Simulation summary

Task: estimate the DFT-r2SCAN result for cubic cesium lead trichloride (No. 221) (-0.5% (001) biaxial strain).
Answer: energy relative to the unstrained cell 0.525 meV/atom and mean in-plane stress, positive in tension -0.333 GPa

Task: estimate the DFT (LDA) result for ordered NiSi₀.₂₅Ge₀.₇₅ (No. 6) (-1.5% (010) biaxial strain) (remark: doubtful).
Answer: energy relative to the unstrained cell 3.630 meV/atom